DFT results

* TaFeNi2 (space group P4/mmm): SevenNet-l3i5 (machine-learned potential) lowest zone-center optical phonon frequency (negative if imaginary) 129.6 1/cm